DFT-r2SCAN predicts that the (110) surface of Ti4FeNi (P4/mmm) (8.4 Å film) has a vacuum work function of 4.09 eV.
DFT-PBEsol predicts that the (101) surface of Rh2NiGa3 (P4/mmm) (11.3 Å film) has a vacuum work function of 4.24 eV.
DFT-r2SCAN gives the (1 1 0) facet of Zn2Pd3Nb (P4/mmm) (t_film = 8.0 Å) a vacuum work function of 4.44 eV.
DFT-HSE06 gives the (1 1 0) facet of ordered RhIn0.2Al0.8 (P4/mmm) (t_film = 8.4 Å) a vacuum work function of 4.55 eV.
DFT-HSE06 gives a (001) film of Ga2Y4N (approximately 15 Å thick, indexed in the ordered unit cell, with Sc on the outermost Y sites) a vacuum work function of 2.99 eV.
DFT-HSE06 gives the (110) surface of SrWGaO5 (C2/c) (10.3 Å film) a vacuum work function of 2.53 eV.
DFT-PBEsol gives the (010) surface of Sr2CoReO6 (P21/c) (8.3 Å film) (remark: not the ground state; doubtful) a vacuum work function of 4.25 eV.
DFT-r2SCAN predicts that a (101) film of Mg4GaSn (about 11 Å thick ({111} on the underlying cubic axes), with Cd for the outermost Mg) has a vacuum work function of 4.36 eV.
DFT-PBEsol predicts that the (10-11) facet of Ga2Ag2Mg2Ba (R-3m) (t_film = 7.8 Å) has a vacuum work function of 3.83 eV.
DFT-PBEsol predicts that the (0 1 0) facet of SnCu2Ca2 (C2/c) (t_film = 5.6 Å) has a vacuum work function of 2.71 eV.
HISS predicts that the (10-10) facet of Ga2ZnAg4Ca (R-3m) (t_film = 6.4 Å) has a vacuum work function of 3.66 eV.
HSEsol predicts that the (0 1 0) facet of AlCoMnB2 (Amm2) (t_film = 8.7 Å) has a vacuum work function of 4.98 eV.
DFT (LDA) predicts that the (11-20) facet of TiWHf2C4 (R3m) (t_film = 4.7 Å) has a vacuum work function of 3.88 eV.
DFT-PBEsol gives the (1 1 1) facet of TaCs2I6 (Fm-3m) (t_film = 19.7 Å) a vacuum work function of 3.88 eV.
DFT-PBEsol predicts that the (100) surface of eta-AuSn4 (Ccce) (9.8 Å film) has a vacuum work function of 4.30 eV.
DFT-HSE06 gives the (0001) surface of MoZn3 (P63/mmc) (4.4 Å film) (remark: doubtful) a vacuum work function of 4.23 eV.